DFT results

| Formula | Case | Theory | Remark | Ir Bader charge (ground state) [e] | Final-state Bader charge of Ir, including the core-hole charge [e] |
|---|---|---|---|---|---|
| bare Ir(111) | surface Ir atom (bonded to 9 Ir, and to C and Mo of the adsorbate; 0.2 Å above the adsorbate-free surface's top heavy atom; one of 2 alike) beside intact adsorbed Mo(CO)6, coverage 0.98 per nm² | r²SCAN on r²SCAN+rVV10 geometries | at best metastable, as a reacted form is lower | -0.04 | -0.18 |